Simulation summary

According to HSE06 ΔSCF on r²SCAN geometries, Al_Ga-H_i in monoclinic Ga2O3 (charge +1, on the Ga site with 6 O at 1.94 to 2.08 Å, atom: Ga with 4 O at 1.81 to 1.94 Å, 2.3 Å from the defect) (remark: such values missed their lab check, which had only other elements) has a Ga 2p core-level shift relative to the same site in the perfect crystal of 0.79 eV and a Ga 2p core-level binding energy shift relative to the average over Ga sites in the perfect crystal of 0.84 eV. According to r²SCAN+rVV10 + harmonic transition-state theory on rescaled r²SCAN geometries and vibrations, F migration by the interstitial mechanism in Cu (Fm-3m) (under 1 bar each of HF and H2, as if the solution stayed dilute and no compound formed) (remark: not checked against measurements) has a log₁₀[Φ/(atoms m⁻¹ s⁻¹)] at 100 °C of -25.9, a log₁₀[Φ/(atoms m⁻¹ s⁻¹)] at 400 °C of -6.4 and a log₁₀[Φ/(atoms m⁻¹ s⁻¹)] at 800 °C of 2.8.